| Compound | Space group | Case | Method | Remark | Surface formation energy [J/m2] |
|---|---|---|---|---|---|
| LaVN2 | P3121 | (10-10) surface, 6.4 Å film | HSE12s | doubtful: it includes the strain energy of another functional's geometry | 1.0 |